Simulation summary

We ran DFT (r2SCAN) on AlN in P6₃mc (wurtzite-type, sheared along [-12-10] on (10-10) with the remaining stresses relaxed to zero) and found that its distance between the Al-N neighbours that the load stretches most (at 17.5% shear strain) is 1.921 Å, its distance between the Al-N neighbours that the load stretches most (at 21% shear strain) is 1.926 Å, its distance between the Al-N neighbours that the load stretches most (at 22.8% shear strain) is 1.928 Å, its distance between the Al-N neighbours that the load stretches most (at 24.5% shear strain) is 1.929 Å, its distance between the Al-N neighbours that the load stretches most (at 26.2% shear strain) is 1.930 Å and its distance between the Al-N neighbours that the load stretches most (at 28% shear strain) is 1.929 Å.